Computed values

Within r2SCAN, an O atom (bonded to 1 Ga and 3 Zn; 3.52 Å from the defect) at an O vacancy holding one H (charge -1; as H on metal; the missing O was bonded to 1 In and 2 Zn; nearest metals In at 1.7 Å, Zn at 1.8 Å, Zn at 1.9 Å, Zn at 2.5 Å and Zn at 3.2 Å) in a-InGaZnO4 at a low density of 5.24 g/cm³ (remark: such values missed their lab check; a learned potential made the glass; metals trap two of the electrons, and in HSE06 such forms are almost never as stable as charge +1) is found to have a ¹⁷O quadrupolar coupling constant C_Q of -3.04 MHz and an electric-field-gradient (EFG) asymmetry η of 0.89.